First-principles data

With PBE0-D3(BJ)//ωB97X-D3(BJ), we obtain for gaseous Ni((CH3)3CNH)Cp (remark: the singlet is spin-contaminated, so the true gap may be twice this) an energy of the singlet relative to the triplet of 37.1 kJ/mol.